Calculated properties

We ran LAK ΔSCF on r²SCAN geometries on an O atom (neighbours In at 2.09 Å (which has 5 O), In at 2.18 Å (6 O), In at 2.22 Å (6 O), In at 2.27 Å (6 O)) in amorphous In2O3 (defect-free, quenched sample 7) (remark: not checked against measurements; a learned potential made the glass) and found that its O 1s core-level binding energy shift relative to the O average in the defect-free film is -0.03 eV.
We ran RPBE on diffusion of the Ni self-interstitial in bulk Pnma NiSi (remark: the same calculation in r2SCAN missed its lab check; a path might leave an antisite behind) and found that its energy barrier for migration is 1.87 eV.
We ran rev-vdW-DF2 on the band of the bend of CH bonded to two C and Ru (mixed with the Si-O stretch of OH bonded to Ru and Si; the 5th highest in wavenumber of 5 such; 7 modes per cell) at the reacting site before the step O-Ru(C5H5)* + HCOOH → O-Ru(O2CH)* + CpH (earlier: RuCp2 binds at O-H and loses Cp as CpH) on hydroxylated (101) face of α-cristobalite SiO₂ with 4.9 OH nm⁻² present as single silanols (1.6 nm² cell) (remark: such values missed their lab check in r2SCAN+rVV10) and found that its mean harmonic wavenumber weighted by IR intensity is 825 1/cm.
When La at the Zr position in HfZrO₄ in Pc (net spin 2 μB at charge +1 and 1 μB at charge 0) is calculated with HSE (remark: the same atoms are lower as another defect; the host also self-traps holes; such energies were too low in their lab check), the vertical photoionisation energy for hole release from charge state +1 is 1.95 eV.
We ran TASK on substitutional Mg on an Al site near the amorphous Al₂O₃/amorphous InGaZnO₄ interface (0.5 Å into the amorphous Al2O3 from interface 2, at a site bonded to 4 O) (remark: one site in one model; shallow levels aren't counted) and found that its stable charge state at the VBM of amorphous InGaZnO₄ is 0.00 e and its equilibrium charge state at E_F = E_C in a-InGaZnO₄ is -1 e.
We ran r²SCAN on Al at the C position in 4H-SiC (on the hexagonal site of C, net spin 2 μB at charge +1 and 1 μB at charge 0) (remark: the same atoms are lower as another defect; the spin is unsure) and found that its offset ΔQ of the potential energy curve minima for charge states +1 and 0 is 0.81 amu^½ Å and its largest atomic displacement between the +1 and 0 charge states is 0.07 Å.
We ran binary-encounter-Bethe (BEB) theory on G0W0 levels//ωB97X-D3(BJ) on gaseous SnH2Cl2 (name: dichlorodihydridotin) (remark: not checked against measurements) and found that its electron-impact total ionization cross section (TICS) at 100 eV is 10.7 Å², its electron-impact total ionization cross section (TICS) at 200 eV is 8.07 Å², its electron-impact total ionization cross section (TICS) at 500 eV is 4.52 Å² and its electron-impact total ionization cross section (TICS) at 1000 eV is 2.68 Å².
We ran r²SCAN on r²SCAN+rVV10 geometries on hexagonal 2H-MoS₂ (P63/mmc) with Mo sites 4.17% occupied by W (7.7×10²⁰ dopants/cm³) (bulk layered crystal, periodic array of neutral dopants, at the undoped r2SCAN+rVV10 lattice, no spin-orbit coupling) (remark: not checked against measurements) and found that its energy of the conduction valley at K relative to the band edge in the undoped host is 0.064 eV and its change on doping in the energy of the conduction valley at K relative to the band edge is 0.008 eV.
When an ordered monolayer of the amine C18H39N (R-NH2 → RNH2*, R = octadecyl) on bare rutile GeO2(110) (4.2 molecules per nm², 3 per cell) is calculated with r²SCAN+rVV10 on rev-vdW-DF2 geometries (remark: this kind of calculation missed its lab check; sensitive to the slab's thickness; such changes were mostly too negative; not every molecule is bonded to the surface), the work function shift relative to the uncoated surface, from the vacuum potential step in the absence of band bending is -3.05 eV.
When a 2-atom Ta nanocluster on β-Si₃N₄(101̄0) whose surface holds 4.5 NH₂ and 4.5 NH per nm² is calculated with r²SCAN+rVV10 (remark: this method missed its lab check; reactions weren't searched for, so a lower one may exist), the relative energy of the surface-bond-cleaving geometry versus the lowest-lying intact geometry is -1.61 eV.
When the reaction Sc(CH3NCH2)(N(CH3)2)2* → Sc(N(CH3)2)2* + CH3NCH2* on Sc/Si-terminated ScSi(010) (axes c < a < b) is calculated with harmonic transition-state theory on optB88-vdW//rev-vdW-DF2 (remark: the same calculation in rev-vdW-DF2 missed its lab check on barriers; further bonds break past the saddle), the log10(k_f/s⁻¹) at 200 °C is -5.0, the log10(k_f/s⁻¹) at 300 °C is -1.6, the log10(k_f/s⁻¹) at 400 °C is 0.7 and the base-10 logarithm of the per-site reverse rate constant in s⁻¹ at 300 °C and unit coverages is 12.0.
We ran r²SCAN + one-dimensional multiphonon theory with HSE06 coupling on As on Al's site in wurtzite AlN in P63mc (net spin 1 μB at charge +1 and 0 μB at charge 0) (remark: one charge is never the lowest (negative U); one vibration describes it poorly; other routes probably dominate; depends on where the coupling is taken; such values missed their lab check badly, and real capture can be far faster) and found that its electron trapping cross-section at room temperature, direct multiphonon mechanism, trap charge +1 before capture is 2.2e-17 cm².
When Sc at the Hf position neighboring the H interstitial in monoclinic HfO₂ in P2₁/c (charge +1, spin 1/2, about C1 symmetry, nucleus: O with 3 Hf at 2.02 to 2.21 Å, 2.74 Å from the atom with the most spin) is calculated with PBEsol on HSE06 geometries, the ¹⁷O Fermi contact term is -6.31 MHz, the ¹⁷O anisotropic HFCC A_aniso (A∥ = A_iso + 2A_aniso) is -11.8 MHz, the ¹⁷O C_Q is -0.94 MHz and the local spin population from Voronoi analysis is 0.075 electrons.
When vanadium at the Ti position in tausonite (SrTiO₃) is calculated with r²SCAN, the number of unpaired electrons (q = +1) is 0.0, the number of unpaired electrons (q = 0) is 1, the number of unpaired electrons (q = -1) is 2, the number of unpaired electrons (q = -2) is 3, the V local moment for q = 0 (PAW sphere) is 0.90 Bohr magnetons and the V local moment for q = -1 (PAW sphere) is 1.56 Bohr magnetons.
When interstitial H (charge 0; as H on metal; nearest metals Zn at 1.7 Å, Zn at 2.0 Å, Zn at 2.2 Å, Zn at 2.7 Å and Zn at 2.8 Å) in indium zinc oxide (amorphous, 1 In per 3 Zn) is calculated with HSE (remark: not checked against measurements; a learned potential made the glass; the structure isn't a minimum in HSE06), the negative-U indicator E(q) − [E(q+1) + E(q−1)]/2, positive if this form is never stable, counting only the hydride at -1 is 1.92 eV.
We ran r²SCAN+rVV10//rev-vdW-DF2 on the reaction Ir(MeCp)(cod)* → Ir(cyclo[CH2CH2CHCHCH2CHCHCH])(MeCp)* + H* on Ir(100) (cod: 1,5-cyclooctadiene) (remark: this method puts whole depositions too far uphill; an adsorbate's ring lies on the surface, and has nearly left its metal; close to its periodic image, so may depend on the cell's size) and found that its reaction energy at infinite separation of the adsorbed species is -3.93 eV.
We ran RPBE on r²SCAN geometries on one impact of a neutral 25 eV Cl atom on pristine molybdenum (110) surface (incident along the normal, aimed at a point 0.1 Å from the highest Mo atom, on a line that passes 0.10 Å from Mo at the top and 1.47 Å from Mo 2.1 Å below the top, slab at 0 K, at the moment of the greatest force on the projectile) (remark: not checked against measurements; one trajectory, not a mean) and found that its P.E. w.r.t. the resting slab and a non-interacting projectile is 19.06 eV.
When TiSi₂ in P6₂22 (C40 structure, in shear on (0001) along [01-10], other stresses relaxed) is calculated with RPBE, the shear component of the Cauchy stress at an imposed shear strain of 21% is 12.6 GPa, the shear component of the Cauchy stress at an imposed shear strain of 23.3% is 13.1 GPa, the shear component of the Cauchy stress at an imposed shear strain of 24% is 13.1 GPa, the shear component of the Cauchy stress at an imposed shear strain of 24.5% is 13.0 GPa, the shear component of the Cauchy stress at an imposed shear strain of 25.4% is 12.7 GPa and the shear component of the Cauchy stress at an imposed shear strain of 26.2% is 12.3 GPa.
When the reaction NH3(g) → N(surface) + 3/2 H2(g) on 8.2 N atoms nm⁻² on initially bare CoSi₂(111) ending in a Si-Co-Si trilayer (1.10 nm² cell) is calculated with RPBE//r²SCAN+rVV10 (remark: not checked against measurements; a rebuilt layer, which a real surface needn't reach), the avg. reaction energy, zero to current coverage is 0.31 eV.
When a missing O atom near the interface of noncrystalline SiO₂ with the β-Ga₂O₃(2̄01) surface (0.9 Å into the β-Ga2O3 from interface 2, total charge +1, reaction: H in the O vacancy → the vacancy + H on a nearby anion) is calculated with HISS (remark: one path at one site in one model; not checked against measurements), the forward reaction barrier is 1.77 eV.
When intact adsorbed MoO2Cl2 on pristine platinum (111) substrate (coverage 0.94 per nm²) is calculated with r²SCAN on r²SCAN+rVV10 geometries (remark: partly dissociated, with a bond stretched by over 18%), the Φ (with adsorbate) is 6.01 eV.
We ran GGA-PBEsol on polar orthorhombic (Pca21) Hf0.75Zr0.25O2 with La on 6.25% of the cation sites and compensating vacancies on 1.56% of the O sites (stress-free, one quasi-random Hf23Zr7La2O63 cell, uniform polarization reversal through the tetragonal structure) (remark: not checked against measurements; the tetragonal structure is distorted) and found that its polarization reversal barrier is 50.1 meV per formula unit, its energy difference between the reversed and initial states at fixed dopant positions is 40.4 meV per formula unit and its half of the polarisation reversal 2P_s along the c-axis is 47.9 μC cm⁻².
We ran RPBE-D3(0) on r²SCAN+rVV10 geometries on one Cl atom on free-standing 1H-MoS₂ monolayer containing one O_S substitution in the upper S sublayer (remark: r2SCAN+rVV10 missed the one such barrier measured; bonds of the sheet break open; new bonds form within the sheet; partly strain, at r2SCAN+rVV10's lattice constant) and found that its E_TS for permeation (relative to the free atom) is 6.60 eV, its energy of the penetration transition state referenced to ½ Cl₂ is 7.90 eV and its energy at the transition state for passing through, with respect to adsorption on the pristine sheet is 7.46 eV.
We ran a mean-field microkinetic model on r²SCAN+rVV10//rev-vdW-DF2 (worse than guessing on published processes) on thermal AB-cycle ALD of Mo₅Si₃ (A = MoBr₄, B = SiH₃N(CH₃)₂) on Si-terminated Mo₅Si₃(110) (doses: 10 Pa for 2 s then 100 Pa for 10 s, with 5 s purges) (remark: this model missed its lab check; growth from the precursor alone may be false; some by-products' volatility is assumed; no growth of Mo5Si3, with solid C favoured; that may be false, as this functional puts deposition too far uphill) and found that its net growth per cycle of molybdenum at a deposition temperature of 100 °C is 0.00 atoms/nm², its net growth per cycle of silicon at a deposition temperature of 100 °C is 0.00 atoms/nm², its net growth per cycle of molybdenum at a deposition temperature of 200 °C is 0.00 atoms/nm² and its net growth per cycle of silicon at a deposition temperature of 200 °C is 0.00 atoms/nm².